Calculated properties

r2SCAN run on orthorhombic Au3Pd4 in Immm, no. 71 finished: mean Bader basin volume (Pd) = 15.1 Å³, mean Bader basin volume (Au) = 17.2 Å³
r2SCAN+rVV10 run on orthorhombic Pt3Cs2S4 in Fmmm, no. 69 finished: mean Bader basin volume (Cs) = 35.4 Å³, mean Bader basin volume (Pt) = 21.0 Å³, mean Bader basin volume (S) = 25.5 Å³
r2SCAN run on SrLaNi2P2 in P-3m1 finished: mean Bader basin volume (Sr) = 18.3 Å³, mean Bader basin volume (La) = 20.6 Å³, mean Bader basin volume (Ni) = 16.0 Å³, mean Bader basin volume (P) = 23.1 Å³
r2SCAN run on rhombohedral LuNaS2 in R-3m, no. 166 finished: mean Bader basin volume (Na) = 9.2 Å³, mean Bader basin volume (Lu) = 13.7 Å³, mean Bader basin volume (S) = 31.8 Å³
r2SCAN run on MgZn13 in Fm-3c finished: mean Bader basin volume (Mg) = 10.5 Å³, mean Bader basin volume (Zn) = 15.8 Å³
r2SCAN run on rhombohedral Ir2RhY4 in R-3m, no. 166 finished: mean Bader basin volume (Y) = 15.9 Å³, mean Bader basin volume (Rh) = 23.8 Å³, mean Bader basin volume (Ir) = 34.8 Å³
r2SCAN run on cubic CdRuY4 in F-43m, no. 216 finished: mean Bader basin volume (Y) = 21.5 Å³, mean Bader basin volume (Ru) = 36.3 Å³, mean Bader basin volume (Cd) = 34.8 Å³
r2SCAN+U run on hexagonal NiTlCl3 in P6_3/mmc, no. 194 finished: mean Bader basin volume (Tl) = 31.2 Å³, mean Bader basin volume (Ni) = 9.9 Å³, mean Bader basin volume (Cl) = 26.6 Å³
r2SCAN+rVV10 run on rhombohedral SrRb4Br6 in R-3c, no. 167 finished: mean Bader basin volume (Rb) = 29.2 Å³, mean Bader basin volume (Sr) = 18.6 Å³, mean Bader basin volume (Br) = 44.2 Å³
r2SCAN+rVV10 run on monoclinic PdNb2Se6 in C2/m, no. 12 finished: mean Bader basin volume (Pd) = 18.6 Å³, mean Bader basin volume (Nb) = 13.0 Å³, mean Bader basin volume (Se) = 25.9 Å³
r2SCAN run on cubic Ag2Pd6P in Fm-3m, no. 225 finished: mean Bader basin volume (Pd) = 16.6 Å³, mean Bader basin volume (Ag) = 17.0 Å³, mean Bader basin volume (P) = 10.2 Å³
r2SCAN run on V2W in P-3m1 finished: mean Bader basin volume (V) = 11.3 Å³, mean Bader basin volume (W) = 19.9 Å³
r2SCAN+rVV10 run on Y2Te2S in Ibam finished: mean Bader basin volume (Y) = 16.0 Å³, mean Bader basin volume (Te) = 43.1 Å³, mean Bader basin volume (S) = 28.0 Å³
r2SCAN run on rhombohedral Co3Ni3Te8 in R-3m, no. 166 finished: mean Bader basin volume (Ni) = 14.9 Å³, mean Bader basin volume (Co) = 12.0 Å³, mean Bader basin volume (Te) = 26.9 Å³
r2SCAN run on rhombohedral Al2Zn4MgBa in R-3m, no. 166 finished: mean Bader basin volume (Ba) = 29.9 Å³, mean Bader basin volume (Mg) = 6.3 Å³, mean Bader basin volume (Zn) = 24.1 Å³, mean Bader basin volume (Al) = 16.9 Å³
r2SCAN run on monoclinic BaCaC2O6 in C2/c, no. 15 finished: mean Bader basin volume (Ba) = 23.6 Å³, mean Bader basin volume (Ca) = 11.9 Å³, mean Bader basin volume (C) = 3.2 Å³, mean Bader basin volume (O) = 15.4 Å³